DFT results

LaMo2Si2C [P4/mmm], +0.8% uniaxial strain along [110] | PET-OMAD-S (machine-learned potential) | atomic volume: 16 Å³/atom